DFT (r2SCAN) run on amorphous InGaZnO4, Zn atom (bonded to 4 O; to 3 O without the defect; 3.47 Å from the defect) at an O vacancy holding one H (charge -1; as H on metal; the missing O was bonded to 1 In, 1 Ga and 2 Zn; nearest metals Zn at 1.9 Å, Zn at 2.1 Å, In at 2.7 Å, Ga at 2.7 Å and Zn at 3.1 Å) (remark: not checked against measurements; a learned potential made the glass; metals trap two of the electrons, and in HSE06 such forms are almost never as stable as charge +1; without the cell's charged background, about 0.2 eV higher per unit of positive charge; with the core hole its sign may differ) finished: initial-state Zn 1s binding-energy shift (relative to its element's mean in the defect-free film) = -0.59 eV, initial-state Zn 1s binding-energy shift (relative to the same atom without the defect) = -0.79 eV